First-principles data

GGA-PBE predicts that ordered Hf1.5Zr1.5N2 (C2/m) (-3% strain applied along the [001] axis) has a lattice parameter a of 15.92 Å, a lattice constant b of 3.270 Å, a cell parameter along the c axis of 5.453 Å, a calculated density of 10.22 g/cm3, an average nearest-neighbor distance of 2.249 Å and a min. Zr–1NN distance of 2.250 Å.